Ba3SrTa2O9 (space group #164), (11-20) plane strained biaxially by +1.6%, remaining dimensions unchanged | PET-MAD-S 1.6 (machine-learned potential) | E_strain 5.174 meV atom⁻¹ | mean in-plane stress (negative in compression) 3.181 GPa